tetragonal AlNiAc (P4/nmm) / r²SCAN / density: 7.26 g/cm³ / E_coh per atom: 4.33 eV per atom / total DOS at the Fermi energy: 0.727 per eV per atom
rhombohedral CdLa3NaO6 (R-3c) / r²SCAN / G-modulus: 46 GPa / elastic modulus: 121 GPa
monoclinic Ta2Ba5O10 (C2) / r²SCAN / volume per atom: 16.4 Å^3/atom
Mn2Rh3Sb (P-3m1) / r²SCAN / G-modulus: 83 GPa / elastic modulus: 216 GPa
monoclinic Be2Te3O8 (C2/c) / r²SCAN / ε_inf: 3.56 / minimum optical phonon frequency at q = 0: 31 cm-1 / maximum zone-center phonon frequency with LO-TO splitting: 931 cm-1
Mg3Cu2 (P42/mnm) / r²SCAN / ΔH_f: -0.08 eV per atom
monoclinic In23CmAs8Se24 (Cm) / r2SCAN+rVV10 / density: 5.43 g/cm³ / energy above the lowest-energy combination of other phases: 49 meV per atom / E_coh per atom: 3.35 eV per atom
CaCrO4 (I41/amd) / r2SCAN+U / density: 3.17 g/cm³ / energy above the lowest-energy combination of other phases: -159 meV per atom; vs expt.: density = 3.12 g/cm³
ZnBeAlPN4 (Pna21) / r²SCAN / ΔH_f: -1.07 eV per atom
hexagonal Sc2BAs3O12 (P6_3/m) / r²SCAN / computed band gap E_g: 4.92 eV
Ba7Sr6Hg(O2)14 (P-1) / r²SCAN / ΔH_f: -1.92 eV per atom
monoclinic TiIn3Se3S2 (Pm) / r2SCAN+rVV10 / computed band gap E_g: 0.00 eV